DFT results

According to DFT-PBE, GeZr2TiO8 (P-4m2, tetragonal) has a harmonic mean of the directional hole effective masses of 1.240 mₑ.

At the DFT-PBE level, Cu2NiPt (C2/m, monoclinic) (at 4.5 GPa) (remark: without LO-TO splitting) shows a highest phonon wavenumber at q = 0 (without LO–TO splitting) of 260 cm^-1.

At the DFT-r2SCAN level, VTaCdO6 (P-1, triclinic) (P-1 ordering, 67% unlike pairs) (remark: doubtful: it includes the strain energy of another functional's geometry) shows a ΔEf of -2.51 eV atom⁻¹.

At the MACE-MPA-0 (machine-learned potential) level, ordered Mg0.5Zn0.5O (R-3m, rhombohedral) (+2.4% (0001) biaxial strain, out-of-plane dimension fixed) shows a strain-induced change in total energy of 13.17 meV/atom and an average in-plane stress (tensile positive) of 8.398 GPa.

According to DFT-PBE, ordered CsBr0.5I0.5 (P4/mmm, tetragonal) has a mean atomic volume of 56.1 Å3/atom.

At the DFT-PBEsol level, LaYAu2Bi4 (P4mm) (+2% uniaxial strain along [100]) shows a c-axis length of 9.548 angstrom, a D_calc of 11.54 g cm⁻³, a mean nearest-neighbor separation of 3.104 angstrom, a min. Bi–1NN distance of 2.935 angstrom and an average lateral strain of -0.729 %.

In the lab, PdCo (phase not stated) shows a saturation moment per atom of 1.16 μB. At the DFT-PBEsol level, PdCo (R-3m, rhombohedral) shows a magnetic moment of 1.09 Bohr magnetons per atom.

At the PBE+D3(BJ) level, In2Ga2SSe3 (P3m1) (-2% biaxial strain in the (0001) plane) (remark: without LO-TO splitting) shows a highest phonon wavenumber at q = 0 (without LO–TO splitting) of 306 cm^-1.